DFT results

| compound | space group | functional | remark | bulk modulus [GPa] |
|---|---|---|---|---|
| Y4Fe4B3C | I4mm, No. 107 | GGA-PBEsol | doubtful: it relaxed to a cell whose proportions differ from the given one's by over 8% | 74 |
| Cs2Cd2SSe2 | C2/m, No. 12 | GGA-PBEsol | - | 22 |
| Ba2InAlO5 | Imma, No. 74 | GGA-PBEsol | - | 111 |
| TaV2CN2 | Cm, No. 8 | PET-OMat-S (machine-learned potential) | - | 314 |
| Pb2Si | I-4m2, No. 119 | HSE | - | 40 |
| Ca2MgY3Te3Se3 | Cm, No. 8 | MACE-MPA-0 (machine-learned potential) | - | 50 |
| NaCu2PSe3S | Cm, No. 8 | PET-OMAD-S (machine-learned potential) | - | 48 |
| Ba4MgZn3Ge4 | I-42m, No. 121 | SevenNet-l3i5 (machine-learned potential) | - | 26 |